Computed values

monoclinic HfO<sub>2</sub>, Re<sub>Hf</sub>, M<sub>tot</sub> = 3 μ_B at q = -2, M<sub>tot</sub> = 2 μ_B at q = -3, metastable state at q = -3 | r²SCAN (remark: one charge is never the lowest (negative U); the spin is unsure; one charge would lose its carrier to a band; such barriers missed their lab check, and real ones can be far lower) | classical thermal barrier for electron capture from the 1D configuration-coordinate model, starting charge state -2: 0.24 eV